First-principles data

When a neutral Mg-on-Ga antisite in SrMgGaGe2 (I-4m2) (25-atom cell, from the pure elements) is calculated with PET-OMat-S (machine-learned potential), the defect formation energy is -0.2 eV.
We ran PET-OMat-S (machine-learned potential) on Sr2AuIn3 (Cm) and found that its energy of formation is -0.6 eV/atom.
We ran DFT-PBEsol on the neutral Va(Mg) defect (next to 6 La, 6 Mg and 2 Sr) in SrMg6La5 (C2/m) (vs. pure elements, 24 atoms/cell) and found that its defect formation energy is 1.2 eV.
We ran r²SCAN+SOC on a CaRuB(100) slab (P4/nmm) (9.9 Å thick film) and found that its surface energy is 1.4 J/m2.
We ran DFT (r2SCAN) on a CsAcSSe(11-20) slab (R3m) (4.5 Å thick film) and found that its electron affinity is 1.8 eV.
We ran MACE-MPA-0 (machine-learned potential) on a Cs4RuO4(100) slab (I4/m) (4.3 Å thick film) (remark: not the ground state) and found that its surface energy is 0.2 J/m2.
We ran DFT-PBEsol on Fe6CoGe (P4/mmm) and found that its density of states within about 0.4 eV of the Fermi level is 0.862 states/eV per atom, its spin polarisation near the Fermi level is -18.80 % and its largest spin moment on one atom is 2.409 μB.
We ran r²SCAN+rVV10 on ScGeSe3 (Cmc21) and found that its energy of formation is -1.0 eV/atom.